DFT results

Task: estimate the DLPNO-CCSD(T)/CBS//B3LYP-D4 plus ωB97M-V/SMD solvation result for the conversion of HOCl and Si(OH)(SiH3)3 to HCl and Si(OH)(SiH3)2(OSiH3) in an aqueous medium (solutes in molecular (undissociated) form, 1 M in pure water, implicit solvation only) (remark: checked against only a few measurements).
Answer: ΔG_rxn at 25 °C -435.2 kJ/mol

Task: estimate the ωB97M-V/SMD//B3LYP-D4 result for the aqueous reaction of water with the SiCN model cluster Si(OH)3-NHCH3 that breaks the Si–N bond (associative mechanism, in pure water, 3 extra water molecules treated explicitly) (remark: this method missed its lab check).
Answer: electronic energy change from the isolated reactants to the product complex -99.4 kJ/mol

Task: estimate the r2SCAN+SOC + Boltzmann transport with a constant mean free path result for ThSi2-type BaGe2 in I41/amd, #141 (geometry optimized at the r²SCAN level) (remark: the same calculation in r2SCAN missed its lab check).
Answer: ordinary low-field Hall coefficient R_H for B ∥ a at 295 K (negative for electrons) 0.638 ×10⁻¹⁰ m³/C, ordinary Hall coefficient R_0 in the low-field limit (T = 295 K, H ∥ c, negative for electrons) 6.70 ×10⁻¹⁰ m³/C and ordinary Hall effect (OHE) coefficient averaged over orientations at 295 K (weak field, negative for electrons) 2.66 ×10⁻¹⁰ m³/C

Q: What does rev-vdW-DF2 on r2SCAN+rVV10 geometries give for one Mo atom on free-standing monolayer 1H-MoSe2 with a vacancy of one Mo and all its six Se neighbours (remark: not checked against measurements; the empty opening is metastable; leaving the opening costs more)?
A: The permeation barrier across the sheet, referenced to the landing site is 0.68 eV and the permeation barrier across the sheet, referenced to the lowest-energy site is 0.67 eV.

Q: What does HSE06 on r2SCAN geometries give for an O atom (bonded to 2 In, 1 Ga and 1 Zn; to 1 In, 1 Ga and 1 Zn without the defect; 2.21 Å from the defect) at an O vacancy (charge +2; the missing O was bonded to 1 In, 2 Ga and 1 Zn; nearest metals Ga at 2.2 Å, Ga at 2.2 Å, In at 2.3 Å, Zn at 2.7 Å and In at 3.3 Å) in glassy InGaZnO4 (remark: such values missed their lab check; a learned potential made the glass)?
A: The oxygen-17 quadrupolar coupling C_Q is -2.95 MHz.

Q: What does PBEsol ΔSCF on r2SCAN+rVV10 geometries give for a Cl atom (bonded to Hf of the surface) of reacted HfCl4 (split into Cl3Hf (on Hf and O) and Cl (on Hf)) on monoclinic HfO2(-111) hydroxylated to 2.3 bridged and 2.3 terminal OH groups/nm² (at a coverage of 0.76/nm²) (remark: not checked against measurements; other products may be lower)?
A: The Cl 2p3/2 core-level shift (CLS) from the line of Cl bound to Hf in gas-phase HfCl4 is -3.49 eV.

Task: estimate the PW6B95-D3(BJ)//ωB97X-D3(BJ) result for the product complex of the gas-phase abstraction WO2Cl2 + SiH3 → WO2Cl + SiH3Cl (doublet) (remark: not checked against measurements; strong spin-orbit coupling is left out).
Answer: H_rel (298 K, separated reactants as zero) -50.3 kJ/mol

Q: What does r2SCAN+rVV10 give for Sc,F-codoped polar orthorhombic HfO2 (Pca2₁) with Sc on 3.12% of cation sites and F on 1.56% of anion sites (fully relaxed, one Hf31ScO63F SQS, uniform switching through the tetragonal P4_2/nmc structure) (remark: this method missed its lab check; real films switch at far lower fields)?
A: The intrinsic coercive field for forward switching, from the steepest slope of the energy path is 19.9 MV/cm and the backward-switching intrinsic E_c, from the steepest gradient of the energy–polarization path is 19.0 MV/cm.

Q: What does scalar-relativistic MP2 give for a two-atom system of uncharged Si and Zr in free space (lowest state found, E(AB) − E(A) − E(B)) (remark: not checked against measurements)?
A: The interatomic potential at 0.6 Å is 621.7 eV, the interatomic potential at 0.7 Å is 380.1 eV, the interatomic potential at 0.8 Å is 248.6 eV, the interatomic potential at 0.9 Å is 166.7 eV, the interatomic potential at 1 Å is 109.7 eV and the interatomic potential at 1.1 Å is 71.11 eV.

Task: estimate the r2SCAN with a full core hole result for an O atom (neighbours Ga at 1.85 Å (which has 4 O), Ga at 1.94 Å (4 O), Ga at 1.99 Å (5 O)) in glassy Ga2O3 (melt-quench model no. 3, without defects, 1 eV smearing, energy calibration from the experimental ZnO peak position) (remark: not checked against measurements; a learned potential made the glass).
Answer: O K-edge XAS peak cross-section (1st of 2 peaks) 1.44 Mb and absolute height of the 2nd of 2 peaks in the oxygen K-edge absorption spectrum 0.87 Mb

Q: What does ωB97M-V//PBE0-D3(BJ) give for the gas-phase reaction Hf(SiH3)(OMe)3 → Hf(SiH3)(OMe)2 + OMe (remark: not checked against measurements)?
A: The bond dissociation enthalpy, ΔH_298 is 516.6 kJ/mol, the Δ_rG (298 K, 1 bar) is 463 kJ/mol, the Δ_rG (500 K, 1 bar) is 423 kJ/mol and the Δ_rG (700 K, 1 bar) is 384 kJ/mol.

Task: estimate the PBEsol ΔSCF on r2SCAN+rVV10 geometries result for a C atom (bonded to 3 H and C) of intact adsorbed acetic acid on bare AlN(10-10) (coverage 1.08 per nm²) (remark: its lab check passed, but had no case like this; at best metastable, as a reacted form is lower).
Answer: C 1s core-electron binding energy (CEBE) from the adsorbate-free substrate's vacuum level on a scale anchored to one measured line 288.89 eV

Task: estimate the B3LYP-D4/C-PCM result for the second TS in the aqueous Si-N bond-breaking reaction between HF and the Si(CH3)(NH2)2-NHSiH3 cluster model of SiCN (3 further explicit waters, etchant at 1 mol/L, associative path; at this point: 2 H transfers).
Answer: Si–N(leaving group) distance 1.751 Å and imaginary frequency magnitude 591 1/cm

Task: estimate the optB88-vdW//r2SCAN+rVV10 result for the reaction IMe → C5H7N2* + H* (by C-H scission, with the H going to the surface's N; IMe = 1,3-dimethylimidazol-2-ylidene) on clean TiN (100) facet (simulation cell cross-section 1.16 nm²) (remark: r2SCAN+rVV10 missed its lab check on barriers).
Answer: E_a from the adsorbed state 1.07 eV and TS energy relative to separated reactants -0.46 eV

Q: What does r2SCAN+rVV10 give for initially bare RuAl(110), after adsorbing 16.0 S per nm² (1.00 nm² cell) (remark: a rebuilt layer, which a real surface needn't reach; r2SCAN+rVV10's magnetism here may be an artefact)?
A: The q_S from Bader charge analysis, averaged over added S with 5 Ru in the first coordination shell is -0.63 e and the average S–Ru bond length of added S bonded to 5 Ru is 2.367 Å.

Q: What does rev-vdW-DF2 give for a 3-atom Au cluster on the bare α-Al2O3(0001) surface (no reaction with the surface) (remark: the same calculation in r2SCAN+rVV10 missed its lab check; the flat form isn't level)?
A: The energy of the heaped or upright form less the flat-lying form is 0.36 eV.